First-principles data

At the HSE06 level, the (Ga_Zr + V_O) complex in monoclinic zirconium(IV) oxide (charge -2, spin 1/2, on the O site with 3 Zr at a mean 2.09 Å, about C1 symmetry, nucleus: Zr with 7 O at 2.05 to 2.28 Å, 3.38 Å from the atom with the most spin) (remark: hardly checked against measurements for such a metal; the orbital term is left out, and may be large; the isotropic part lacks core polarization) shows a Zr-91 spin-dipolar hyperfine constant A_dip (A∥ = A_iso + 2A_dip) of -1.44 MHz.